Computed values

SiGe (F-43m) with C on 6.25% of the Si sites (1.5×10²¹ cm⁻³), ordered alloy, periodic array of neutral dopants, at the undoped r2SCAN lattice, no spin-orbit coupling / TASK on r2SCAN geometries (remark: not checked against measurements; other states lie between the host-like edges) / calculated doped-supercell band gap (filled to empty bands, sampled k-points) 0.780 eV
W (space group No. 229), kink in the [001]-directed step bounding the (110) terrace, unreconstructed, from the vicinal (10 5 -1) surface with kinks 7.9 Å apart and terraces 6.7 Å wide, for the W atom with 12 neighbours within 3.28 Å / PBEsol / atomic shift from the bulk-truncated position perpendicular to the vicinal plane (positive toward the vacuum) 0.03 Å / average bond length change relative to bulk -0.3 % / occupied d-band center relative to the Fermi level -2.67 eV
nickel atom replacing aluminum at the Σ3 [1-10](111) symmetric tilt grain boundary in RhAl of CsCl type, substituting on the most open Al site, one solute atom per 0.61 nm² / r²SCAN (remark: not checked against measurements) / energy change on moving the solute from a substitutional site in bulk RhAl to the segregation site -0.29 eV
2×1-reconstructed Si0.5Ge0.5(100) surface, one H per dimer atom, etch step (*Ge)(*GeH)(*Si)SiH + HF(g) + H2O(g) → (*Ge)(*GeH)(*Si)SiF + H2(g) + H2O(g) (HF replacing H, with H2O as the proton's relay), at a site where one Si atom starts bonded to H at 1.49, Si at 2.36, Ge at 2.40, Ge at 2.45 Å, 1.22 nm² cell / r2SCAN+rVV10 (remark: this method missed its lab check on barriers; one random arrangement of the alloy) / activation energy from the adsorbed state 1.01 eV / saddle-point energy relative to the separated reactants 0.20 eV / reverse reaction barrier with the products still adsorbed 1.63 eV / max_(i<j) (Ej − Ei) along the reaction path, including desorption 1.01 eV
t-HfO2, Au at the Hf position / DD-RSH-CAM (remark: this charge state isn't settled) / shortest Au–O separation, defect charge +3 1.90 Å / Au dopant offset from the lattice site at q = +3 0.29 Å / shortest Au–O separation, defect charge -1 1.96 Å / Au dopant offset from the lattice site at q = -1 0.43 Å / shortest Au–O separation, defect charge -2 2.10 Å / Au dopant offset from the lattice site at q = -2 0.22 Å
Pca2_1 Hf0.5Zr0.5O2:Y with 6.25% Y on the cation sublattice and 1.56% compensating plus 3.12% uncompensated V_O on the O sublattice, stress-free, one quasi-random Hf15Zr15Y2O61 cell, uniform polarization reversal with the polar and spacer layers swapping roles / HSE06 on r2SCAN+rVV10 geometries (remark: not checked against measurements; the saddle didn't fully converge; an electronic state is unsure) / ferroelectric switching barrier 38.5 meV per formula unit
S at the asymmetric 82° grain boundary (-1 3 -2)/(-1 0 1) in C54 TiSi2, lowest arrangement found, 4.97 solute atoms per nm², with a the shortest axis and c the longest / PBEsol + Landauer transport (remark: the same calculation in r2SCAN missed its lab check on pure metals' clean boundaries; the solute changed the boundary's structure; a lower structure may exist) / ΔRA relative to the clean boundary 0.52 fΩ m² / specific resistance 2.53 fΩ m² / ⟨R⟩ for electrons impinging from the (-1 3 -2) grain 61.3 % / ⟨R⟩ for electrons impinging from the (-1 0 1) grain 62.2 % / area-normalised Landauer conductance, G/A 0.2436 ×10¹⁵ S/m²
formation of Si(OH)3(OOH) and SiH3(NHSiH3) from H2O2 and Si(OH)3(N(SiH3)2) in an aqueous medium, undissociated molecules at 1 mol/L in pure water, no explicit solvent / DLPNO-CCSD(T)/CBS//B3LYP-D4 plus ωB97M-V/SMD solvation (remark: checked against only a few measurements) / ΔG at 25 °C -16.7 kJ mol⁻¹
Co_4/graphene, lowest form found, unreacted with the surface / r2SCAN+rVV10 (remark: this method missed its lab check; the reference is hcp Co, though this method puts fcc lower) / energy per metal atom referenced to the bulk phase of the metal 2.66 eV
tBuNH2 adsorbed on bare Ru(0001), coverage 0.99 per nm², intact / rev-vdW-DF2 (remark: the same calculation in r2SCAN+rVV10 missed its lab check) / electronic adsorption energy ΔE_ads, exothermic negative -1.44 eV
aqueous conversion of [Zn(C3H5NO2S)(H2O)2] (distorted trigonal bipyramidal, singlet, ligand bound by 1 amine N, 1 carboxyl O and 1 thiol S) to [Zn(C3H5NO2S)(H2O)4] (octahedral, singlet, ligand bound by 1 amine N and 1 thiol S), balanced by liquid water; ligand, in any protonation state: L-cysteinate / r2SCAN-D4/SMD//B3LYP-D4 with no outer waters (remark: not checked against measurements) / standard Gibbs energy change (ΔG°, 25 °C) 8.4 kJ mol⁻¹
pristine p(2×2)-reconstructed Si(100) with buckled dimers, Co atom (bonded to 6 C, and to Si of the surface) of intact adsorbed CoCp(CO)2, coverage 0.85 per nm² / r2SCAN+rVV10 (remark: partly dissociated, with a bond stretched by over 18%) / Co-C bond length (min) 1.75 Å / d_max(Co–C) 2.08 Å / cobalt–silicon bond distance to the surface 2.32 Å / vertical position with respect to the top non-H surface atom prior to adsorption 2.1 Å
pre-reaction complex of the gas-phase protolysis GaF3 + CH3OH → Ga(CH3O)F2 + HF, singlet / PBE0-D3(BJ)//ωB97X-D3(BJ) (remark: not checked against measurements) / 298 K enthalpy referenced to the isolated reactants -116.2 kJ mol⁻¹
(101)-oriented alpha-cristobalite SiO2 with 4.9 Q3 Si-OH surface sites per nm², band of the antisymmetric deformation of CH3 bonded to O (4 modes per cell) at the reacting site after the step O-H* + SiPh(OMe)3 → O-SiPh(OMe)2* + MeOH, 1.6 nm² cell / PBEsol (remark: such values missed their lab check in r2SCAN+rVV10; the product may have lower forms) / intensity-weighted band centre (harmonic) 1428 cm^-1
bcc Mo(110) / Al2Mo-terminated R-3c Al5Mo(0001) junction, listed from the bottom up, matched at 15:5 surface cells, strained by up to 2.7%, close-packed rows parallel / LAK + Landauer transport (remark: the same calculation in r2SCAN missed its lab check on sharp joins of pure metals; an idealized interface) / specific resistance 3.12 fΩ m² / average reflection probability R for electrons incident from the lower Mo side 81.4 % / mean electron reflection probability for incidence from the upper Al5Mo 47.3 % / area-normalised Landauer conductance, G/A 0.2060 ×10¹⁵ S/m²
CaIn (space group No. 221) / r²SCAN (remark: the lattice has imaginary phonons at 295 K in one or more functionals) / unit-cell parameter a 3.840 Å; vs lab value: a = 3.856 Å (CsCl type)